{"formula": "SO₂ adsorbed on silanol-terminated α-cristobalite SiO₂(101), 4.9 single (non-geminal) silanols per nm²", "case": "adsorbed as the whole molecule, 0.61 per square nanometre", "xc": "r2SCAN+rVV10", "adsorption-induced deformation energy of the surface [eV]": 0.12, "deformation energy of the adsorbate [eV]": 0.01, "interaction energy between the deformed adsorbate and the deformed surface [eV]": -0.67, "E_c^nl contribution to E_ads [eV]": -0.13, "change in zero-point energy upon adsorption [eV]": 0.04, "highest-frequency harmonic mode of the adsorbate [cm-1]": 1329}